With r²SCAN+U, we obtain for MgFeTi4O10 (Amm2) (at T = 300 K) an intragranular κ_lat along the a axis (grain size 100 nm) of 4.2 W/mK, a κL ∥ b (within one 100 nm grain) of 5.5 W/mK and a lattice contribution to the thermal conductivity along c within one grain of size 100 nm of 4.5 W/mK. With r²SCAN+U, we obtain for Sr2Cr3O8 (P-1) (at T = 600 K) an intragranular κ_lat along the a axis (grain size 100 nm) of 3.4 W/mK, a κL ∥ b (within one 100 nm grain) of 3.0 W/mK and a lattice contribution to the thermal conductivity along c within one grain of size 100 nm of 2.5 W/mK. With r2SCAN, we obtain for NaGeNbO5 (P2_1/c) (at T = 300 K) an intragranular κ_lat along the a axis (grain size 100 nm) of 1.8 W/mK, a κL ∥ b (within one 100 nm grain) of 1.9 W/mK and a lattice contribution to the thermal conductivity along c within one grain of size 100 nm of 1.9 W/mK. Calculations on CsLuS2 (P6_3/mmc) (at T = 300 K) with r²SCAN+rVV10 yield an intragranular κ_lat along the a axis (grain size 100 nm) of 3.6 W/mK, a κL ∥ b (within one 100 nm grain) of 3.6 W/mK and a lattice contribution to the thermal conductivity along c within one grain of size 100 nm of 1.8 W/mK. With r²SCAN+rVV10, we obtain for TaS3 (C2/m) (at T = 300 K) (remark: metallic, and in good metals electrons carry most of the heat; the lattice part leaves out scattering by electrons, so may be too high) an intragranular κ_lat along the a axis (grain size 100 nm) of 0.63 W/mK, a κL ∥ b (within one 100 nm grain) of 12 W/mK and a lattice contribution to the thermal conductivity along c within one grain of size 100 nm of 1.7 W/mK. With r²SCAN+U, we obtain for AgPdCrO4 (Imma) (at T = 300 K) an intragranular κ_lat along the a axis (grain size 100 nm) of 4.9 W/mK, a κL ∥ b (within one 100 nm grain) of 5.5 W/mK and a lattice contribution to the thermal conductivity along c within one grain of size 100 nm of 4.0 W/mK. With r²SCAN+rVV10, we obtain for In2GeS (I-42d) (at T = 600 K) an intragranular κ_lat along the a axis (grain size 100 nm) of 2.2 W/mK, a κL ∥ b (within one 100 nm grain) of 2.2 W/mK and a lattice contribution to the thermal conductivity along c within one grain of size 100 nm of 2.1 W/mK. With r2SCAN, we obtain for Ba2Cu(BO3)2 (C2/m) (at T = 300 K) an intragranular κ_lat along the a axis (grain size 100 nm) of 1.5 W/mK, a κL ∥ b (within one 100 nm grain) of 4.1 W/mK and a lattice contribution to the thermal conductivity along c within one grain of size 100 nm of 2.1 W/mK. With r²SCAN+rVV10, we obtain for SrCa2Sb2 (P-3m1) (at T = 300 K) an intragranular κ_lat along the a axis (grain size 100 nm) of 2.0 W/mK, a κL ∥ b (within one 100 nm grain) of 2.0 W/mK and a lattice contribution to the thermal conductivity along c within one grain of size 100 nm of 2.4 W/mK. Calculations on Gadox (Gd2O2S) (at T = 300 K) with r2SCAN yield an intragranular κ_lat along the a axis (grain size 100 nm) of 9.3 W/mK, a κL ∥ b (within one 100 nm grain) of 9.3 W/mK and a lattice contribution to the thermal conductivity along c within one grain of size 100 nm of 4.8 W/mK. With r2SCAN, we obtain for Sc4OsCl4 (C2/c) (at T = 600 K) an intragranular κ_lat along the a axis (grain size 100 nm) of 0.87 W/mK, a κL ∥ b (within one 100 nm grain) of 0.88 W/mK and a lattice contribution to the thermal conductivity along c within one grain of size 100 nm of 2.1 W/mK. Calculations on Rb2PoSe4 (C2/m) (at 300 K) with r²SCAN+rVV10 yield an intragranular κ_lat along the a axis (grain size 100 nm) of 0.84 W/mK, a κL ∥ b (within one 100 nm grain) of 0.70 W/mK and a lattice contribution to the thermal conductivity along c within one grain of size 100 nm of 1.1 W/mK. With r²SCAN+rVV10, we obtain for Ca2TeSe (R-3m) (at T = 300 K) an intragranular κ_lat along the a axis (grain size 100 nm) of 4.4 W/mK, a κL ∥ b (within one 100 nm grain) of 4.4 W/mK and a lattice contribution to the thermal conductivity along c within one grain of size 100 nm of 4.2 W/mK. With r2SCAN, we obtain for Sr2CaO3 (P-3m1) (at T = 300 K) an intragranular κ_lat along the a axis (grain size 100 nm) of 5.3 W/mK, a κL ∥ b (within one 100 nm grain) of 5.3 W/mK and a lattice contribution to the thermal conductivity along c within one grain of size 100 nm of 4.2 W/mK. Calculations on UO2(OH)2 (Cmce) (at T = 300 K) with r²SCAN+rVV10 yield an intragranular κ_lat along the a axis (grain size 100 nm) of 6.5 W/mK, a κL ∥ b (within one 100 nm grain) of 3.5 W/mK and a lattice contribution to the thermal conductivity along c within one grain of size 100 nm of 5.2 W/mK. With r2SCAN, we obtain for CaMg2F6 (C2/m) (at T = 600 K) an intragranular κ_lat along the a axis (grain size 100 nm) of 2.1 W/mK, a κL ∥ b (within one 100 nm grain) of 3.1 W/mK and a lattice contribution to the thermal conductivity along c within one grain of size 100 nm of 2.1 W/mK. With r2SCAN, we obtain for Ba7Cl2F12 (P-6) (at T = 300 K) an intragranular κ_lat along the a axis (grain size 100 nm) of 0.86 W/mK, a κL ∥ b (within one 100 nm grain) of 0.86 W/mK and a lattice contribution to the thermal conductivity along c within one grain of size 100 nm of 1.1 W/mK. Calculations on cotunnite HfO2 (at T = 600 K) with r2SCAN yield an intragranular κ_lat along the a axis (grain size 100 nm) of 3.6 W/mK, a κL ∥ b (within one 100 nm grain) of 4.3 W/mK and a lattice contribution to the thermal conductivity along c within one grain of size 100 nm of 3.0 W/mK. With r2SCAN, we obtain for AlTaO4 (I4_1/a) (at T = 600 K) an intragranular κ_lat along the a axis (grain size 100 nm) of 4.0 W/mK, a κL ∥ b (within one 100 nm grain) of 4.0 W/mK and a lattice contribution to the thermal conductivity along c within one grain of size 100 nm of 3.8 W/mK. With r2SCAN, we obtain for ZnAl2Se2S2 (C2) (at T = 600 K) an intragranular κ_lat along the a axis (grain size 100 nm) of 2.6 W/mK, a κL ∥ b (within one 100 nm grain) of 3.0 W/mK and a lattice contribution to the thermal conductivity along c within one grain of size 100 nm of 2.8 W/mK. Calculations on infinite-layer SrFeO2 (at T = 300 K) with r²SCAN+U yield an intragranular κ_lat along the a axis (grain size 100 nm) of 6.5 W/mK, a κL ∥ b (within one 100 nm grain) of 6.5 W/mK and a lattice contribution to the thermal conductivity along c within one grain of size 100 nm of 4.1 W/mK. With r²SCAN+rVV10, we obtain for Ag2In2Te3Se (C2) (at T = 300 K) an intragranular κ_lat along the a axis (grain size 100 nm) of 0.75 W/mK, a κL ∥ b (within one 100 nm grain) of 0.72 W/mK and a lattice contribution to the thermal conductivity along c within one grain of size 100 nm of 0.72 W/mK. With r2SCAN, we obtain for RbCuO (I4/mmm) (at T = 300 K) an intragranular κ_lat along the a axis (grain size 100 nm) of 1.5 W/mK, a κL ∥ b (within one 100 nm grain) of 1.5 W/mK and a lattice contribution to the thermal conductivity along c within one grain of size 100 nm of 1.6 W/mK. Calculations on BaDyFe4O7 (P1) (at T = 300 K) with r²SCAN+U yield an intragranular κ_lat along the a axis (grain size 100 nm) of 0.93 W/mK, a κL ∥ b (within one 100 nm grain) of 1.3 W/mK and a lattice contribution to the thermal conductivity along c within one grain of size 100 nm of 1.1 W/mK. Calculations on CuNi2TeO6 (P1) (at T = 600 K) with r²SCAN+U yield an intragranular κ_lat along the a axis (grain size 100 nm) of 3.3 W/mK, a κL ∥ b (within one 100 nm grain) of 3.0 W/mK and a lattice contribution to the thermal conductivity along c within one grain of size 100 nm of 3.1 W/mK. With r²SCAN+U, we obtain for BaCo2Si2O7 (C2/c) (at T = 300 K) an intragranular κ_lat along the a axis (grain size 100 nm) of 1.1 W/mK, a κL ∥ b (within one 100 nm grain) of 1.5 W/mK and a lattice contribution to the thermal conductivity along c within one grain of size 100 nm of 1.5 W/mK. Calculations on CoGe (Pnma) (at T = 300 K) with r2SCAN yield an intragranular κ_lat along the a axis (grain size 100 nm) of 14 W/mK, a κL ∥ b (within one 100 nm grain) of 9.5 W/mK and a lattice contribution to the thermal conductivity along c within one grain of size 100 nm of 9.5 W/mK. Calculations on Ba2IrO5 (Pnma) (at T = 600 K) with r2SCAN yield an intragranular κ_lat along the a axis (grain size 100 nm) of 0.76 W/mK, a κL ∥ b (within one 100 nm grain) of 1.3 W/mK and a lattice contribution to the thermal conductivity along c within one grain of size 100 nm of 0.68 W/mK. With r²SCAN+rVV10, we obtain for ThCl4 (I41/a) (at 300 K) an intragranular κ_lat along the a axis (grain size 100 nm) of 0.98 W/mK, a κL ∥ b (within one 100 nm grain) of 0.98 W/mK and a lattice contribution to the thermal conductivity along c within one grain of size 100 nm of 1.9 W/mK. With r2SCAN, we obtain for CdZn4Se5 (R3m) (at 300 K) an intragranular κ_lat along the a axis (grain size 100 nm) of 4.9 W/mK, a κL ∥ b (within one 100 nm grain) of 4.9 W/mK and a lattice contribution to the thermal conductivity along c within one grain of size 100 nm of 2.1 W/mK. Calculations on NiCoFeO4 (Imma) (at 300 K) with r²SCAN+U yield an intragranular κ_lat along the a axis (grain size 100 nm) of 18 W/mK, a κL ∥ b (within one 100 nm grain) of 16 W/mK and a lattice contribution to the thermal conductivity along c within one grain of size 100 nm of 15 W/mK. With r2SCAN, we obtain for GdY3V4O16 (C222) (at T = 300 K) an intragranular κ_lat along the a axis (grain size 100 nm) of 6.0 W/mK, a κL ∥ b (within one 100 nm grain) of 4.2 W/mK and a lattice contribution to the thermal conductivity along c within one grain of size 100 nm of 4.2 W/mK.